* hydroxylated (0001) surface of wurtzite ZnO with 5.6 bridging OH groups per nm², surface Zn atom (bonded to 4 O; 1.2 Å below the adsorbate-free surface's top heavy atom) beside intact adsorbed trisilylamine, surface coverage 0.92 nm⁻²: r2SCAN ΔSCF on r2SCAN+rVV10 geometries (remark: its lab check passed, but had no case like this; the slab has an unscreened polarization field; the slab's own field lowers the top's lines by roughly 0.2 eV against the substrate's; its calibration, in a metal, may not carry over; at best metastable, as a reacted form is lower; a bond of the surface opens) BE(Zn 2p3/2) relative to E_vac of the surface prior to adsorption (single-line experimental calibration) 1024.62 eV
* hydroxylated (111)-oriented MgO slab with 13.1 bridged OH groups per nm², Zn atom (bonded to 2 C, and to O of the surface) of intact adsorbed ZnEt2, surface coverage 1.09 nm⁻²: HSE06 ΔSCF on r2SCAN+rVV10 geometries (remark: its lab check passed, but had no case like this; its calibration, in a metal, may not carry over) BE(Zn 2p3/2) relative to E_vac of the surface prior to adsorption (single-line experimental calibration) 1024.71 eV
* clean monoclinic ZrO2(-111) surface, Zn atom (bonded to 3 O of the surface) of the adsorbed product of the step ZnEt* → Zn* + Et* (earlier: ZnEt2 dissociates at its bond to Et), surface coverage 0.75 nm⁻²: PBEsol ΔSCF on r2SCAN+rVV10 geometries (remark: its lab check passed, but had no case like this; its calibration, in a metal, may not carry over; the product may have lower forms; less sure, as electrons probably drifted into a level that the hole pulls down) BE(Zn 2p3/2) relative to E_vac of the surface prior to adsorption (single-line experimental calibration) 1027.72 eV